CuIn3P2S2 (space group P-4m2) | r²SCAN (remark: without LO-TO splitting) | highest phonon wavenumber at q = 0 (without LO–TO splitting): 342 cm-1